First-principles data

Task: estimate the DFT-PBEsol result for the neutral point defect V_Mo in Mo2CrN3 in P-6m2 (24-atom supercell, referenced to the pure elements).
Answer: energy of formation 0.69 eV

Q: What does DFT-PBEsol give for the neutral point defect N_i in Pt (27-atom supercell, referenced to the pure elements)?
A: The energy of formation is 2.32 eV.

Task: estimate the PBE+D3(BJ) result for the neutral point defect O_i in SnPtS2Se2 in P3m1 (24-atom supercell, referenced to the pure elements).
Answer: energy of formation -0.66 eV

Q: What does DFT-PBEsol give for the neutral point defect V_Ge in Si2CGe in P-4m2 (32-atom supercell, referenced to the pure elements) (remark: doubtful: it includes the strain energy of another functional's geometry)?
A: The energy of formation is -1.20 eV.

Q: What does PBE+D3(BJ) give for the neutral point defect V_N (site 1 of 6) in InGa3Al2N6 in P3m1 (36-atom supercell, referenced to the pure elements) (remark: doubtful: it includes the strain energy of another functional's geometry)?
A: The energy of formation is 3.98 eV.

Task: estimate the DFT-PBE result for the neutral point defect S_i in CdZn3S4 in P3m1 (32-atom supercell, referenced to the pure elements) (remark: doubtful: it includes the strain energy of another functional's geometry).
Answer: energy of formation 2.35 eV

Task: estimate the DFT-PBEsol result for the neutral point defect V_Si (next to 3 Mo, 1 Nb, 5 Si and 1 W) in NbWMoSi6 in Fmm2 (27-atom supercell, referenced to the pure elements).
Answer: energy of formation 3.26 eV

Task: estimate the DFT-PBEsol result for a neutral Si interstitial in diamond cubic Si in Fd-3m (54-atom cell, from the pure elements) (remark: doubtful).
Answer: energy of formation 2.97 eV